Simulation summary

| formula | symmetry | method | average Ta-site bond length (10 nearest neighbors) [angstrom] |
|---|---|---|---|
| TaMo2GeSi5 | Cm, No. 8 | DFT-r2SCAN | 2.660 |
| W3TaGe2Si6 | C2/m, No. 12 | DFT-PBE | 2.680 |
| TiTaGeSi3 | C2 | DFT-PBE | 2.732 |